First-principles data

alpha-quartz SiO2, S replacing O, charge 0, atom: O with 2 Si at 1.61 to 1.63 Å, 3.1 Å from the defect; HSE06 ΔSCF on r²SCAN geometries (remark: such values missed their lab check); O 1s core-level shift relative to the perfect crystal: 0.05 eV